First-principles data

| Compound | Space group | Method | Result |
|---|---|---|---|
| cubic Nb6GeSb (201) | Pm-3, no. 200 | DFT-r2SCAN | work function 4.0 eV |
| tetragonal SnF2 (stannous fluoride) | P4_2/mnm, no. 136 | r²SCAN with independent particles and HSE06's gap | IPA optical dielectric constant 3.54; Abbe number V_d 14.9; variation of the optical absorption onset with polarisation 0.79 eV; absorption coefficient at 589 nm 0.00 per μm |